Simulation summary

CuAl [C2/m], interstitial Cu, cell with β = 125° / LAK + defect scattering theory (remark: not checked against measurements) / average residual resistivity per at.% over crystal directions, dilute limit: 2.56 μΩ cm per at.%
Rh [Fm-3m], Ti on Rh's site / PBEsol + defect scattering theory / Δρ0/c in the dilute limit: 2.52 μΩ cm per at.%